Computed values

Compound & Symmetry & Method & Debye temperature from elastic wave velocities [K] \\
\hline
Y$_3$Sc$_3$SiSe$_3$S$_2$ & P1 & PET-MAD-S 1.6 (machine-learned potential) & 385.2 \\